At the optPBE-vdW level, a sheet of Si2Se shows an ionization potential of 4.90 eV.

At the r²SCAN level, the (11-20) BaMgAu<sub>2</sub>Al<sub>2</sub> surface [P-3m1] (9.0 Å thin film) shows a work function of 3.49 eV.

According to HSE06, ZrPt<sub>6</sub>Sn [P4/mmm] has a density of states within about 0.4 eV of the Fermi level of 0.223 states/eV per atom.

At the PBEsol level, the (10-10) surface of Mg2Ga [P-62m] (9.4 Å film) shows a surface energy of 0.71 J/m².

According to r²SCAN, a neutral Mo-site vacancy (V<sub>Mo</sub>) in MoPd<sub>2</sub>Au<sub>2</sub> [P-3m1] (35-atom supercell) has a mean outward shift of the defect site's first shell of neighbours of -0.020 Å and a largest shift of a host atom of 0.165 Å.

According to PBEsol, the (110) Fe<sub>4</sub>Pt<sub>5</sub> surface [I4/mmm] (11.4 Å thin film) has a net magnetic moment of 1.49 μB per atom.

At the PBEsol level, the (10-10) Y<sub>3</sub>Pt<sub>2</sub>AgIn<sub>3</sub> surface [P-62m] (6.7 Å thin film) shows a density of states within about 0.2 eV of the Fermi level of 0.884 states/eV per atom.

At the PBEsol level, a neutral Ti vacancy in TiV2Sn [P42/mmc] (32-atom cell) shows a density of states within about 0.4 eV of the Fermi level of 1.328 states/eV per atom.